[PBEsol+DMFT] CaMnRhP₂ (space group #119), [100] axis strained uniaxially by +1%: largest long-lived d-shell local moment in the paramagnetic state = 0.425 μ_B, largest instantaneous d-shell moment m_inst = 1.975 μ_B, mass enhancement factor = 1.356
[PBEsol+DMFT] LaCoNiAs2 (space group I-4m2), -3% uniaxial strain along [001], other dimensions held: largest long-lived d-shell local moment in the paramagnetic state = 0.424 μ_B, largest instantaneous d-shell moment m_inst = 1.405 μ_B, mass enhancement factor = 1.540
[PBEsol+DMFT] CoPd5 (space group P-62m), +2.25% biaxial strain in the (10-10) plane, other dimensions held: largest long-lived d-shell local moment in the paramagnetic state = 1.966 μ_B, largest instantaneous d-shell moment m_inst = 2.075 μ_B
[PBEsol+DMFT] NbPd₃ (space group #69): largest long-lived d-shell local moment in the paramagnetic state = 0.173 μ_B, largest instantaneous d-shell moment m_inst = 1.772 μ_B, mass enhancement factor = 1.151
[PBEsol+DMFT] VW₂ (space group #139): largest long-lived d-shell local moment in the paramagnetic state = 0.072 μ_B, largest instantaneous d-shell moment m_inst = 1.780 μ_B, mass enhancement factor = 1.075
[PBEsol+DMFT] Ta₂CrIr (space group #123), -3.6% (001) biaxial strain: largest long-lived d-shell local moment in the paramagnetic state = 0.073 μ_B, largest instantaneous d-shell moment m_inst = 1.742 μ_B, mass enhancement factor = 1.054
[PBEsol+DMFT] NiO (space group P42/mmc): largest long-lived d-shell local moment in the paramagnetic state = 1.805 μ_B, largest instantaneous d-shell moment m_inst = 1.860 μ_B
[PBEsol+DMFT] Zr₂TiCo₆Sn₃ (space group #71): largest long-lived d-shell local moment in the paramagnetic state = 0.596 μ_B, largest instantaneous d-shell moment m_inst = 1.587 μ_B, mass enhancement factor = 2.146
[PBEsol+DMFT] TiAg₅ (space group #123), using the HfAg₅ cell parameters: largest long-lived d-shell local moment in the paramagnetic state = 0.701 μ_B, largest instantaneous d-shell moment m_inst = 1.804 μ_B, mass enhancement factor = 1.453
[PBEsol+DMFT] SrCo₂In₂ (space group #139), using the SrIr₂In₂ cell parameters: largest long-lived d-shell local moment in the paramagnetic state = 0.815 μ_B, largest instantaneous d-shell moment m_inst = 1.569 μ_B, mass enhancement factor = 2.262
[PBEsol+DMFT] Mn₂P (space group #140): largest long-lived d-shell local moment in the paramagnetic state = 0.748 μ_B, largest instantaneous d-shell moment m_inst = 2.081 μ_B, mass enhancement factor = 1.880
[PBEsol+DMFT] O1-NiO2 (space group P-3m1): largest long-lived d-shell local moment in the paramagnetic state = 0.041 μ_B, largest instantaneous d-shell moment m_inst = 1.191 μ_B
[PBEsol+DMFT] HfTiAg (space group #129): largest long-lived d-shell local moment in the paramagnetic state = 0.197 μ_B, largest instantaneous d-shell moment m_inst = 1.655 μ_B, mass enhancement factor = 1.130
[PBEsol+DMFT] V₃N (space group #182): largest long-lived d-shell local moment in the paramagnetic state = 0.262 μ_B, largest instantaneous d-shell moment m_inst = 1.866 μ_B, mass enhancement factor = 1.357
[PBEsol+DMFT] RuPtAl2 (space group P4/mmm): largest long-lived d-shell local moment in the paramagnetic state = 0.000 μ_B, largest instantaneous d-shell moment m_inst = 1.360 μ_B, mass enhancement factor = 1.062
[PBEsol+DMFT] WMoGeSi₃ (space group #38): largest long-lived d-shell local moment in the paramagnetic state = 0.000 μ_B, largest instantaneous d-shell moment m_inst = 1.671 μ_B, mass enhancement factor = 1.032